1. InGaZnO<sub>4</sub> in No. 10, N<sub>O</sub>, Ga and Zn ordered in rows, charge -1, Cs symmetry, local vibrational mode: the highest of 2: DFT (r2SCAN) mode kinetic energy fraction on the defect N 0.81, fraction of the mode's kinetic energy on a Ga atom 1.87 Å from the defect's N atom 0.03, fraction of the mode's kinetic energy on a Ga atom 1.88 Å from the defect's N atom 0.03, fraction of the mode's kinetic energy on a nearby O atom 0.02
2. InN(0001) with co-adsorbed H on surrounding sites, reaction NH2* + H* → NH* + H2(g) (elimination from an adsorbed fragment; the group's H leaves with the other site's H) at two neighbouring top atoms (In-NH2 and In-H), H on three top atoms in four, 1.30 nm² cell: transition-state theory on RPBE//r2SCAN+rVV10 (remark: not checked against measurements; the surface rearranged as it relaxed) log k (base 10, s⁻¹), 400 °C 1.3, log k (base 10, s⁻¹), 550 °C 3.5, log k (base 10, s⁻¹), 700 °C 5.0
3. Cl-loss channel forming IrO⁻ in DEA to gaseous IrOCl: r2SCAN-D4//ωB97X-D3(BJ) (remark: not checked against measurements) 0 K thermochemical limit for the reaction 2.10 eV
4. V_O defect in the interface region of a-HfO<sub>2</sub> on a-InGaZnO<sub>4</sub>, 6.7 Å into the amorphous InGaZnO4 from interface 2, total charge 0, reaction: the O vacancy + H2 → 2 H on its cations: HISS + transition-state theory with a kT/h prefactor (remark: one path at one site in one model; may include a change elsewhere in the stack; the reactants have a lower arrangement; not checked against measurements) order of magnitude, log10(k/s⁻¹), of the forward rate with zero-point vibrational energy correction at 125 °C 4.8, order of magnitude, log10(k/s⁻¹), of the forward rate with zero-point vibrational energy correction at 400 °C 8.4
5. wurtzite GaN in P63mc, In on Ga's site next to interstitial H, charge +1, Cs symmetry, local vibrational mode: the 3rd highest of 6, a bend or wag of H across its bond to N: RPBE at r2SCAN's lattice harmonic vibrational frequency 876 cm^-1
6. C in No. 227, Ga<sub>C</sub>, in its lowest form at each charge: DFT (r2SCAN) isotropic elastic dipole in charge state -1 with the Fermi level at the VBM (positive for lattice expansion) 30.8 eV
7. amorphous Al2O3 with 7.2 OH per nm², butanal adsorbed, 1.11 nm² cell, gas at 10 Pa: transition-state theory on r2SCAN+rVV10 (remark: not checked against measurements; includes a surface proton's move; one patch of a glass that a learned potential made; the slab has a lower form) lg θ<sub>eq</sub> for molecular adsorption at 250 °C, with no reactions considered -3.2
8. alpha-quartz SiO2 in P3221, C on Si's site, charge 0, C2 symmetry, local vibrational mode: the highest of 6, in a phonon gap: HSE06 at r2SCAN's lattice (remark: its lab check passed, but had no case like this) harmonic vibrational frequency 1061 cm^-1
9. pristine Cu(111), ordered monolayer of the thiol C10H5F17S (R-SH → RS* + ½ H2, R = 1H,1H,2H,2H-perfluorodecyl), 3.64 molecules per nm², 2 per cell: BEEF-vdW on rev-vdW-DF2 geometries (remark: not checked against measurements; without the metal adatoms that real thiolates bind) ΔE<sub>rxn</sub> per molecule (vs uncoated surface + gas, negative if favourable) -1.63 eV
10. clean a-HfO<sub>2</sub>, top Hf atom (originally bonded to 5 O) carrying 3 Me2amd (the surface has 3 H on its O atoms; Me2amd = N,N'-dimethylacetamidinate), 1.19 nm² cell: r2SCAN+rVV10 (remark: crowded by its periodic images; one patch of a glass that a learned potential made) Bader charge on Hf 2.65 e, total Bader charge on the ligands -1.95 e, outward atomic displacement of Hf 2.45 Å, shortest bond length between the Hf atom and the surface 2.07 Å, remaining back-bond count of the Hf atom to the surface 2
11. Mo in No. 229, unsupported 0.73-nm-thick nanosheet with (111) faces, made, 8 atomic layers, with 5.8 H atoms/nm² adsorbed in an ordered layer on the top face, 300 K, current along [1-21]: DFT (r2SCAN) (remark: not checked against measurements) conductance per unit width in the ballistic limit (Fermi energy shifted by -0.2 eV) 5.79 G₀/nm, conductance per unit width in the ballistic limit (Fermi energy shifted by -0.1 eV) 5.64 G₀/nm, conductance per unit width in the ballistic limit (Fermi energy shifted by +0.1 eV) 5.19 G₀/nm, conductance per unit width in the ballistic limit (Fermi energy shifted by +0.2 eV) 4.30 G₀/nm
12. O-covered Ru(10-10) at a coverage of 17.4 O atoms/nm², starting from the clean surface, removal of one surface atom as RuO3(g), 0.92 nm² cell: r2SCAN+rVV10 (remark: not checked against measurements; a rebuilt layer, which a real surface needn't reach; an upper bound; r2SCAN+rVV10's magnetism here may be an artefact) energy of removal at the most favourable site found, using surface ligands where any are needed 5.81 eV
13. monoclinic (P21/c) HfO2 with Ga on 12.5% of the cation sites and Ta on 12.5% of the cation sites, stress-free, one quasi-random Hf24Ga4Ta4O64 cell: r2SCAN+rVV10 Q<sub>Bader</sub>(Ga), mean 2.03 e, Q<sub>Bader</sub>(Hf), mean 2.72 e, Q<sub>Bader</sub>(Ta), mean 3.04 e, Q<sub>Bader</sub>(O), mean -1.34 e
14. Si replacing Al at the 180° (21-30) DW in wurtzite-phase AlN, an IDB* with a kink every 2½ cells, whose step moves those kinks, charge +1, one defect per 123 Å² of wall: PBEsol on r2SCAN+rVV10 geometries (remark: not checked against measurements; uncorrected for its images' field, which can attract the wall) binding energy between defect and domain wall, E<sub>b</sub> > 0 for attraction 0.095 eV, abs(E<sub>domain</sub> 1 − E<sub>domain</sub> 2) of the defect 0.000 eV
15. AlH(CH<sub>3</sub>)<sub>2</sub> on Al/Rh-terminated RhAl(110): RPBE//rev-vdW-DF2 (remark: the same calculation in rev-vdW-DF2 missed its lab check; a bond is so stretched that an adsorbate may be little more than its pieces) E<sub>ad</sub> (negative = bound) -1.69 eV, E<sub>form</sub> (ref. Al(s), CH<sub>4</sub>(g), H<sub>2</sub>(g)) 0.12 eV
16. gas-phase reaction LaCl2Br → LaCl2 + Br: PBE0-D3(BJ) reactant La-Br distance to the leaving group 2.735 Å, total WMBO to the leaving ligand 1.02, compliance-based force constant of the bond that breaks 137 N/m, Bader charge of the leaving ligand in the reactant -0.69 e, vertical electronic dissociation energy (unrelaxed fragments) 466 kJ mol⁻¹